Simulation summary

When KPH<sub>2</sub>S<sub>4</sub> (P2<sub>1</sub>) is calculated with r2SCAN+rVV10, the mean atomic volume is 22.4 Å³ per atom.
When SrGa3Sn (I4mm) is calculated with DFT (r2SCAN), the mean atomic volume is 23.8 Å³ per atom.